DFT results

trigonal Sn₂PbSi in #156 (1.5 GPa) was studied in BEEF-vdW, where its average DOS within approximately ±0.2 eV of the Fermi level equals 0.228 states/eV per atom.
Within r²SCAN, trigonal BaLaNi₂As₂ in #164 is found to have an average DOS within approximately ±0.2 eV of the Fermi level of 0.399 states/eV per atom, an isotropically averaged Drude plasma energy of 3.177 eV, an unscreened plasma energy in the basal plane of 3.852 eV, a ⟨ρλ⟩ (orientational average) of 25.13 10⁻¹⁶ Ω m², a ρ0λ within the basal plane of 17.15 10⁻¹⁶ Ω m² and a product of resistivity and electron mean free path along the c direction of 362.9 10⁻¹⁶ Ω m².
rhombohedral WB₂ in #166 was studied in r2SCAN+SOC, where its average DOS within approximately ±0.2 eV of the Fermi level equals 0.290 states/eV per atom.
tetragonal ZrRuRh₂B in #123 was studied in revTPSS, where its average DOS within approximately ±0.2 eV of the Fermi level equals 0.587 states/eV per atom.
Within LDA, MnFe3 in P63/mmc is found to have an average DOS within approximately ±0.2 eV of the Fermi level of 1.638 states/eV per atom, a spin polarisation near the Fermi level of -34.13 % and a maximum local spin moment of 3.253 μ_B.
cubic MgLaCuGa in #216 was studied in MS2, where its average DOS within approximately ±0.2 eV of the Fermi level equals 0.433 states/eV per atom and its mean Fermi velocity ⟨vF⟩ equals 6.351 10⁵ m/s.
Within vdW-DF3-opt2, WC-type NbN is found to have an average DOS within approximately ±0.2 eV of the Fermi level of 0.120 states/eV per atom.
Within LDA, LaRu2Ga3 in P6/mmm is found to have an average DOS within approximately ±0.2 eV of the Fermi level of 0.813 states/eV per atom.
rhombohedral CuNiSi₄ in #166 was studied in HSE06, where its average DOS within approximately ±0.2 eV of the Fermi level equals 0.246 states/eV per atom, its GH equals 20.75 GPa, its Young's modulus E in the Hill approximation equals 59.23 GPa, its C11 equals 182.0 GPa, its C12 equals 102.8 GPa and its C13 equals 124.5 GPa.
Within WC, tetragonal Nb₄CN in #119 is found to have an average DOS within approximately ±0.2 eV of the Fermi level of 0.780 states/eV per atom.
Within AM05, hexagonal TaSiC₂ in #186 is found to have an average DOS within approximately ±0.2 eV of the Fermi level of 0.354 states/eV per atom.
tetragonal ordered Zr₀.₅Ti₀.₅C in #123 was studied in LDA, where its average DOS within approximately ±0.2 eV of the Fermi level equals 0.160 states/eV per atom and its mean Fermi velocity ⟨vF⟩ equals 5.008 10⁵ m/s.
Within PBEsol, Lu in P63/mmc (+1% biaxial strain in the (11-20) plane) is found to have an average DOS within approximately ±0.2 eV of the Fermi level of 1.683 states/eV per atom, a mean Fermi velocity ⟨vF⟩ of 2.959 10⁵ m/s, an isotropically averaged Drude plasma energy of 4.280 eV, a ⟨ρλ⟩ (orientational average) of 9.591 10⁻¹⁶ Ω m², a strain energy of 1.917 meV per atom and a half-trace of the in-plane stress tensor (compression negative) of 1.080 GPa.
tetragonal YAg₂Si₂ in #139 was studied in HISS, where its average DOS within approximately ±0.2 eV of the Fermi level equals 0.163 states/eV per atom, its GH equals 60.34 GPa, its Young's modulus E in the Hill approximation equals 151.8 GPa, its C11 equals 166.8 GPa, its C12 equals 71.60 GPa and its C13 equals 70.83 GPa.
Within TM, PdSi2 in Pnnm is found to have an average DOS within approximately ±0.2 eV of the Fermi level of 0.311 states/eV per atom.
Within LDA, tetragonal HfGeAs in #129 is found to have an average DOS within approximately ±0.2 eV of the Fermi level of 0.357 states/eV per atom.